Calculated properties

Task: estimate the r²SCAN result for Ba3Sr2InAl5 (P-6m2, no. 187).
Answer: number of 5p electrons per barium atom in filled states 5.9, centroid of the occupied Ba 5p PDOS (EF = 0) -14.18 eV, number of 5s electrons per indium atom in filled states 1.6, centroid of the occupied In 5s PDOS (EF = 0) -4.84 eV, number of 5p electrons per indium atom in filled states 3.3 and centroid of the occupied In 5p PDOS (EF = 0) -0.71 eV

Q: What does r²SCAN give for ZrPd5Si (P4/mmm, no. 123)?
A: The number of 4d electrons per zirconium atom in filled states is 2.8, the centroid of the occupied Zr 4d PDOS (EF = 0) is -3.77 eV, the number of 4d electrons per palladium atom in filled states is 9.3, the centroid of the occupied Pd 4d PDOS (EF = 0) is -4.03 eV, the number of 3p electrons per silicon atom in filled states is 2.8 and the centroid of the occupied Si 3p PDOS (EF = 0) is -4.68 eV.

Task: estimate the r²SCAN result for CaY2Ga6 (P6/mmm, no. 191).
Answer: number of 4d electrons per yttrium atom in filled states 1.9, centroid of the occupied Y 4d PDOS (EF = 0) -1.99 eV, number of 4s electrons per gallium atom in filled states 1.0, centroid of the occupied Ga 4s PDOS (EF = 0) -7.09 eV, number of 4p electrons per gallium atom in filled states 2.5 and centroid of the occupied Ga 4p PDOS (EF = 0) -2.70 eV

Q: What does r²SCAN give for LaAu4Ge (Cmcm)?
A: The number of 5d electrons per lanthanum atom in filled states is 2.1, the centroid of the occupied La 5d PDOS (EF = 0) is -3.24 eV, the number of 4f electrons per lanthanum atom in filled states is 0.2, the centroid of the occupied La 4f PDOS (EF = 0) is -2.59 eV, the number of 5d electrons per gold atom in filled states is 9.6 and the centroid of the occupied Au 5d PDOS (EF = 0) is -4.65 eV.

Q: What does r²SCAN give for MnTi3Se6 (R-3, no. 148)?
A: The number of 3d electrons per manganese atom in filled states is 5.4, the centroid of the occupied Mn 3d PDOS (EF = 0) is -3.51 eV, the number of 3d electrons per titanium atom in filled states is 2.7, the centroid of the occupied Ti 3d PDOS (EF = 0) is -2.84 eV, the number of 4p electrons per selenium atom in filled states is 4.6 and the centroid of the occupied Se 4p PDOS (EF = 0) is -3.58 eV.

Task: estimate the r²SCAN result for ScIn(PO4)2 (I-4m2, no. 119).
Answer: number of 3d electrons per scandium atom in filled states 1.1, occupied Sc 3d band center relative to the valence band maximum -3.16 eV, number of 5s electrons per indium atom in filled states 0.5, occupied In 5s band center relative to the valence band maximum -6.26 eV, number of 5p electrons per indium atom in filled states 0.7 and occupied In 5p band center relative to the valence band maximum -4.74 eV

Task: estimate the r²SCAN result for skutterudite Rh2Ge3S3.
Answer: number of 4d electrons per rhodium atom in filled states 8.2, occupied Rh 4d band center relative to the valence band maximum -3.24 eV, number of 4s electrons per germanium atom in filled states 1.5, occupied Ge 4s band center relative to the valence band maximum -8.66 eV, number of 4p electrons per germanium atom in filled states 2.3 and number of 3p electrons per sulfur atom in filled states 4.4

Q: What does r²SCAN give for RuRh4In5 (P4/mmm, no. 123)?
A: The number of 4d electrons per ruthenium atom in filled states is 7.6, the centroid of the occupied Ru 4d PDOS (EF = 0) is -1.71 eV, the number of 4d electrons per rhodium atom in filled states is 8.5, the centroid of the occupied Rh 4d PDOS (EF = 0) is -2.53 eV, the number of 5s electrons per indium atom in filled states is 0.9 and the centroid of the occupied In 5s PDOS (EF = 0) is -6.92 eV.

Task: estimate the r2SCAN+rVV10 result for C6H12Cl6N8O2P6 (P-1).
Answer: number of 2p electrons per oxygen atom in filled states 4.7, occupied O 2p band center relative to the valence band maximum -4.16 eV, number of 2p electrons per nitrogen atom in filled states 4.3, occupied N 2p band center relative to the valence band maximum -3.24 eV, number of 3p electrons per chlorine atom in filled states 5.2 and occupied Cl 3p band center relative to the valence band maximum -2.88 eV

Task: estimate the r²SCAN result for YB3O6 (Ibam).
Answer: number of 4d electrons per yttrium atom in filled states 1.0, occupied Y 4d band center relative to the valence band maximum -3.28 eV, number of 2p electrons per boron atom in filled states 1.1, occupied B 2p band center relative to the valence band maximum -5.56 eV, number of 2p electrons per oxygen atom in filled states 4.9 and occupied O 2p band center relative to the valence band maximum -3.29 eV

Task: estimate the r²SCAN result for MoNi6Au (P4/mmm, no. 123).
Answer: number of 4d electrons per molybdenum atom in filled states 5.3, centroid of the occupied Mo 4d PDOS (EF = 0) -3.69 eV, number of 3d electrons per nickel atom in filled states 8.8, centroid of the occupied Ni 3d PDOS (EF = 0) -1.96 eV, number of 5d electrons per gold atom in filled states 9.7 and centroid of the occupied Au 5d PDOS (EF = 0) -5.16 eV

Q: What does r²SCAN give for Sr2Co2GaC (Immm, no. 71)?
A: The number of 2p electrons per carbon atom in filled states is 3.7 and the centroid of the occupied C 2p PDOS (EF = 0) is -2.96 eV.

Q: What does r²SCAN give for Na2CuInF8 (P-1, no. 2)?
A: The number of 2p electrons per fluorine atom in filled states is 5.6 and the occupied F 2p band center relative to the valence band maximum is -1.78 eV.

Task: estimate the r²SCAN result for WO3 (P21/c, no. 14).
Answer: number of 5d electrons per tungsten atom in filled states 3.0, occupied W 5d band center relative to the valence band maximum -4.31 eV, number of 2p electrons per oxygen atom in filled states 4.8 and occupied O 2p band center relative to the valence band maximum -2.65 eV

Q: What does r2SCAN+rVV10 give for C14H11Cl2NO (Cc, no. 9)?
A: The number of 2p electrons per nitrogen atom in filled states is 3.7, the occupied N 2p band center relative to the valence band maximum is -5.71 eV, the number of 3p electrons per chlorine atom in filled states is 5.1 and the occupied Cl 3p band center relative to the valence band maximum is -3.21 eV.

Task: estimate the r²SCAN result for cheremnykhite (Pb3Zn3V2TeO14).
Answer: number of 3d electrons per vanadium atom in filled states 3.0, occupied V 3d band center relative to the valence band maximum -3.10 eV, number of 5s electrons per tellurium atom in filled states 0.7, occupied Te 5s band center relative to the valence band maximum -9.46 eV, number of 5p electrons per tellurium atom in filled states 1.2 and occupied Te 5p band center relative to the valence band maximum -5.24 eV

Q: What does r²SCAN give for TmZrSb (I4/mmm, no. 139)?
A: The number of 5d electrons per thulium atom in filled states is 2.2, the centroid of the occupied Tm 5d PDOS (EF = 0) is -2.04 eV, the number of 4d electrons per zirconium atom in filled states is 3.2, the centroid of the occupied Zr 4d PDOS (EF = 0) is -1.48 eV, the number of 5s electrons per antimony atom in filled states is 1.4 and the centroid of the occupied Sb 5s PDOS (EF = 0) is -10.09 eV.

Task: estimate the r²SCAN result for La3Si2O (C2/c, no. 15).
Answer: number of 2p electrons per oxygen atom in filled states 4.6 and centroid of the occupied O 2p PDOS (EF = 0) -5.14 eV

Q: What does r²SCAN give for TlFeHfS3 (Cmcm, no. 63)?
A: The number of 6s electrons per thallium atom in filled states is 1.9, the centroid of the occupied Tl 6s PDOS (EF = 0) is -5.61 eV, the number of 6p electrons per thallium atom in filled states is 0.9, the number of 3d electrons per iron atom in filled states is 6.6, the centroid of the occupied Fe 3d PDOS (EF = 0) is -2.73 eV and the number of 5d electrons per hafnium atom in filled states is 2.9.

Task: estimate the r2SCAN+rVV10 result for C18H22N2O6 (C2, no. 5).
Answer: number of 2p electrons per nitrogen atom in filled states 3.2 and occupied N 2p band center relative to the valence band maximum -5.59 eV

Task: estimate the r²SCAN result for YPtZn4 (Cmcm, no. 63).
Answer: number of 4d electrons per yttrium atom in filled states 2.6, centroid of the occupied Y 4d PDOS (EF = 0) -2.25 eV, number of 5d electrons per platinum atom in filled states 9.3, centroid of the occupied Pt 5d PDOS (EF = 0) -3.53 eV, number of 3d electrons per zinc atom in filled states 10 and centroid of the occupied Zn 3d PDOS (EF = 0) -7.35 eV

Task: estimate the r2SCAN+U result for Zn2Fe(PO4)2 (P-1).
Answer: number of 3d electrons per zinc atom in filled states 9.9, occupied Zn 3d band center relative to the valence band maximum -5.56 eV, number of 3d electrons per iron atom in filled states 6.1, occupied Fe 3d band center relative to the valence band maximum -3.26 eV, number of 3p electrons per phosphorus atom in filled states 1.1 and occupied P 3p band center relative to the valence band maximum -6.79 eV

Task: estimate the r2SCAN+U result for RbNa2Fe3(P2O7)2Cl (C2/c, no. 15).
Answer: number of 2p electrons per oxygen atom in filled states 5.1, occupied O 2p band center relative to the valence band maximum -4.48 eV, number of 3p electrons per chlorine atom in filled states 5.7 and occupied Cl 3p band center relative to the valence band maximum -3.16 eV

Q: What does r2SCAN+rVV10 give for LiAg2IrF8 (P2/m, no. 10)?
A: The number of 4d electrons per silver atom in filled states is 9.6, the occupied Ag 4d band center relative to the valence band maximum is -1.77 eV, the number of 5d electrons per iridium atom in filled states is 6.4, the occupied Ir 5d band center relative to the valence band maximum is -3.60 eV, the number of 2p electrons per fluorine atom in filled states is 5.6 and the occupied F 2p band center relative to the valence band maximum is -4.52 eV.